DFT results

Compound & Space group & Case & Theory & Remark & Result \\
\hline
α-GaN & - & Au_{Ga} defect, charge -1, spin 1/2, about C3v symmetry, nucleus: N with 3 Ga at 1.92 Å and 1 Au at 2.15 Å, 2.15 Å from the atom with the most spin & HSE06 hybrid DFT & - & ¹⁴N isotropic hyperfine coupling constant 33.2 MHz; ¹⁴N anisotropic hyperfine constant b (A∥ = a + 2b) 15.9 MHz; CQ(¹⁴N) 2.12 MHz; asymmetry parameter η 0.00; Voronoi spin population of the atom 0.316 electrons; PAW-sphere s spin population of the atom 0.015 electrons \\
Ni3Al & Pm-3m & antisite disorder, long-range order parameter 0.74, where 1 is ordered and 0 random, begun with parallel moments, atoms at rest, averaged over directions, two spin channels in parallel & LDA + Kubo-Greenwood on PBEsol geometries & not checked against measurements; spin mixing could raise it; spin-orbit coupling, which is left out, would probably raise it; functionals differ widely on it; any ferromagnetism of this host is weak, and may not be real & electrical resistivity in the T → 0 limit 76.2 micro-ohm cm \\
Ta substituting for Si at the (112)[1-10] symmetric tilt grain boundary in C11b MoSi2 & - & 1.22 solute atoms per nm² & r2SCAN meta-GGA & - & shortest Ta-Si contact 2.61 Å; shortest Ta-Mo contact 2.76 Å; tantalum solute charge by Bader partitioning 1.09 e; normal expansion relative to the clean grain boundary 0.05 Å \\
amorphous Y2Si2O7 & - & one triplet O2 molecule & r²SCAN+rVV10 & not checked against measurements; a learned potential made the glass; the search can miss sites where the gas takes an electron or reacts; in some cells a lower path may be missing, or what the saddle joins is unconfirmed, or the barrier is only a lower bound for its path, or the gas is partly an ion, which semilocal DFT favours, or some of the gas's spin passes to the glass, or one of the path's saddles is unconfirmed, so the barrier may be too low, or the top is approximate, as no saddle converged & median percolation barrier for permeation through 5 glass cells, each measured from the free gas 2.69 eV; ZPE-corrected Ea for permeation (energy maximum on the lowest-barrier route through the amorphous solid, relative to the free gaseous permeant, median of 5 cells) 2.74 eV; migration barrier from the lowest-energy site to the highest saddle point on the most favorable path through the glass, median across 5 simulation cells 2.49 eV; E_diff incl. ZPE (top of easiest path through the glass vs. lowest site, median of 5 cells) 2.49 eV \\
the aqueous cleavage of the Ga-As bond of Ga(OH)2(H2O)-AsH2 (a cluster model of GaAs) by HF & - & 2 further explicit waters, etchant at 1 mol/L, a path on which the metal first binds the new group & ωB97M-V/C-PCM//B3LYP-D4 & this method missed its lab check; the change with temperature is unreliable; the metal has fewer neighbors than in many solids, so may react far more easily than its film; the metal may hold too few waters; ωB97M-V's barriers on metals are below measured ones & log10 of the Eyring rate constant per bond (s⁻¹) at 80 °C and 1 M etchant -0.5 \\
reaction Al(CH3)2Cl* → Al(CH3)2* + Cl* on Al-terminated γ-TiAl(110) precovered with 3.7 CH3CH(CH3)O per nm² & - & slab cell with a surface area of 1.37 nm² & RPBE//rev-vdW-DF2 & an adsorbed state may be short-lived; the layer rearranges into a higher form than its reference, and a lower one may exist; the search may have missed a lower arrangement of the layer; no saddle, as the path falls straight to the products; the reactant is unbound in this method, so this means little & barrier along the proposed path, relative to the adsorbed reactant 1.11 eV \\
diamond-cubic Ge & - & Co_{Ge} defect, at the measured lattice, charge -2, spin 3/2, about Td symmetry, nucleus: Co with 4 Ge at 2.35 to 2.36 Å, part of the defect and with the most spin & HSE06 hybrid DFT & not checked against measurements & ⁵⁹Co NQCC 0.00 MHz \\
Pd & Fm-3m & He trapped at a vacancy & PBEsol on rescaled r²SCAN geometries & not checked against measurements; run without spin, though r2SCAN would give the crystal moments & base-10 logarithm of the number of vacancies per host atom needed to bind half of the helium atoms at 100 °C -36.8; base-10 logarithm of the number of vacancies per host atom needed to bind half of the helium atoms at 400 °C -19.9; base-10 logarithm of the number of vacancies per host atom needed to bind half of the helium atoms at 800 °C -12.1 \\